First-principles data

Calculations on WV4C5 (P-6m2) with AM05 yield an electronic DOS in a window of about ±0.2 eV centered on the Fermi energy of 0.913 states/eV per atom.
Calculations on rhombohedral HfNbP2 (R3m) with r²SCAN yield an electronic DOS in a window of about ±0.2 eV centered on the Fermi energy of 0.534 states/eV per atom, a Fermi-surface average of vF of 4.342 10⁵ m/s, an orientationally averaged unscreened plasma frequency of 4.170 eV, an intraband plasma energy for polarisation parallel to the basal plane of 3.983 eV, a ħω_p,c of 4.520 eV and a direction-averaged resistivity scaling figure of merit (ρ0λ) of 12.98 10⁻¹⁶ Ω m².
Calculations on VNbCN (R-3m) with HSE06 yield an electronic DOS in a window of about ±0.2 eV centered on the Fermi energy of 0.329 states/eV per atom.
With HSE06, we obtain for orthorhombic NbPt2 (Immm) ([100], [001] shear strain component = +1.5%) an electronic DOS in a window of about ±0.2 eV centered on the Fermi energy of 0.412 states/eV per atom, a Fermi-surface average of vF of 7.979 10⁵ m/s, a strain energy of 0.913 meV per atom and a shear component of the stress tensor of 1.237 GPa.